Computed values

Crystal & System & Functional & Minimum C-Ru distance [Å] & Bader charge of the C solute [e] & Volume of the C solute's Voronoi cell [Å³] \\
\hline
interstitial C at the asymmetric 53-degree grain boundary (12 -10 -2 3)/(-4 -6 10 13) in hcp Ru & site no. 1 of 123 in order of increasing energy from a machine-learning potential, 0.77 solutes per nm² & r2SCAN meta-GGA & 2.05 & -0.85 & 10.0 \\
C interstitial at the asymmetric Σ75 (3 $\bar{4}$ 0)/(2 $\bar{1}$1 10) GB (θ = 52.2°) in CsCl-structured RuAl & site no. 3 of 125 in order of increasing energy from a machine-learning potential, 0.75 solutes per nm² & r2SCAN meta-GGA & 1.94 & -1.41 & 8.7 \\